Compound; Symmetry; System; Method; Remark; Result
AgBiP2S6; P-1, #2; substitutional N on the S site (N(S)), 2i site, fractional coordinates 0.32, 0.3, 0.03, growth regime where this defect forms most readily; r²SCAN+rVV10 with HSE06 band edges; further charges may be stable; E_form (EF at midgap) 1.89 eV
LaSbO4; P2_1/c, #14; -; r2SCAN; -; volume per atom 14.8 Å3/atom
YbHgPb; P63/mmc; (10-10) surface, ending in HgPb over 2 Yb; r2SCAN; -; surface energy per unit area 0.60 J/m2
Co3Ga4; R-3m, #166; (01-12) surface, half a plane of Co termination above 2 Ga; r2SCAN; -; sphere-integrated magnetic moment of the topmost cobalt atoms 1.83 Bohr magnetons
CrBO3; R-3c, #167; (01-12) surface, half a plane of BO termination above O; r²SCAN+U; -; surface energy per unit area 1.62 J/m2
Ca4As3; Pbam, #55; substitutional S on the As site (S(As)), 8i site, fractional coordinates 0.16, 0.18, 0.23, growth regime where this defect forms most readily; r²SCAN+rVV10 with HSE06 band edges; further charges may be stable; E_form (EF at midgap) 0.47 eV
Hf2MnCo; P4/mmm, #123; (100) surface, half a plane of Hf termination above MnCo; r2SCAN; -; tensile surface stress τ averaged over in-plane directions 1.9 N/m
SnPO3F; P2_1/c, #14; (010) surface, OF termination above Sn, from the bulk band edges; r²SCAN+rVV10; -; IP 6.48 eV
PuCu2Si2; I4/mmm, #139; (101) surface, Pu termination above Cu; r2SCAN; -; work function φ 2.08 eV
Ba2CaCu2HgO6; P4/mmm; (001) surface, ending in O over Ba, from the bulk band edges; HSE06; -; IP 3.70 eV
CaCu5-type YCu5; P6/mmm, #191; (0001) surface, 3 Cu termination above YCu2 and, on the other side, YCu2 termination above 3 Cu; r2SCAN; -; "γ_avg 1.57 J/m2; mean direction-averaged surface stress (tensile positive) 1.0 N/m"
Sr2CuO3; Immm, #71; -; r2SCAN; -; enthalpy of formation -2.32 eV per atom